DFT results

non-crystalline Ga-Zn oxide of metal composition Ga:Zn = 1:2, O atom (bonded to 1 Ga and 3 Zn at 1.88 to 2.20 Å), quenched sample no. 3, free of defects by HSE06 on r2SCAN geometries (remark: such values missed their lab check; a learned potential made the glass) -> C_Q(¹⁷O) 2.98 MHz
amorphous Ga-Zn oxide (Ga:Zn = 5:1), O atom (bonded to 2 Ga and 1 Zn; 3.58 Å from the defect) at an O vacancy (charge 0; the missing O was bonded to 3 Ga; nearest metals Ga at 1.5 Å, Ga at 1.7 Å, Ga at 2.4 Å, Ga at 3.1 Å and Ga at 3.4 Å) by LAK on r2SCAN geometries (remark: such values missed their lab check; a learned potential made the glass) -> C_Q(¹⁷O) 4.89 MHz
amorphous In-Zn oxide (In:Zn = 5:1), O atom (bonded to 4 In; 3.81 Å from the defect) at an O vacancy (charge +2; the missing O was bonded to 2 In and 1 Zn; nearest metals Zn at 2.3 Å, In at 2.5 Å, In at 2.9 Å, Zn at 3.2 Å and In at 3.2 Å) by LAK on r2SCAN geometries (remark: such values missed their lab check; a learned potential made the glass) -> C_Q(¹⁷O) 3.94 MHz
In-Ga-Zn oxide (amorphous, 1:4:1 metal atomic ratio), O atom (bonded to 3 Ga; 2.84 Å from the defect) at an O vacancy (charge 0; the missing O was bonded to 1 In, 2 Ga and 1 Zn; nearest metals Ga at 1.5 Å, Zn at 1.7 Å, Ga at 2.3 Å, In at 2.3 Å and Ga at 3.5 Å) by r2SCAN (remark: such values missed their lab check; a learned potential made the glass) -> C_Q(¹⁷O) 5.05 MHz, η (EFG) 0.41
amorphous In-Ga oxide (In:Ga = 1:2), O atom (bonded to 2 In and 1 Ga; 3.13 Å from the defect) at an O vacancy (charge +2; the missing O was bonded to 1 In and 2 Ga; nearest metals Ga at 1.8 Å, In at 2.1 Å, Ga at 2.6 Å, Ga at 3.2 Å and In at 3.3 Å) by r2SCAN (remark: such values missed their lab check; a learned potential made the glass; includes a lasting rearrangement of the glass) -> C_Q(¹⁷O) 5.22 MHz, η (EFG) 0.54
In-Ga-Zn oxide (amorphous, 2:3:1 metal atomic ratio), O atom (bonded to 1 In and 2 Ga at 1.86 to 2.17 Å), quenched sample no. 6, free of defects by r2SCAN (remark: such values missed their lab check; a learned potential made the glass; the sign means little, as η is near 1) -> C_Q(¹⁷O) 5.70 MHz, η (EFG) 0.90
non-crystalline Ga-Zn oxide of metal composition Ga:Zn = 1:1, O atom (bonded to 1 Ga and 3 Zn at 1.91 to 2.02 Å), quenched sample no. 8, free of defects by HSE06 on r2SCAN geometries (remark: such values missed their lab check; a learned potential made the glass) -> C_Q(¹⁷O) -2.62 MHz
amorphous In-Ga-Zn oxide (In:Ga:Zn = 2:1:3), O atom (bonded to 1 In, 1 Ga and 2 Zn; 3.02 Å from the defect) at interstitial H (charge -1; as H on metal; nearest metals Zn at 1.7 Å, Zn at 1.9 Å, Zn at 2.5 Å, Zn at 2.8 Å and Zn at 3.1 Å) by r2SCAN (remark: such values missed their lab check; a learned potential made the glass; usually not the lowest form at this charge; includes a lasting rearrangement of the glass) -> C_Q(¹⁷O) -2.02 MHz, η (EFG) 0.82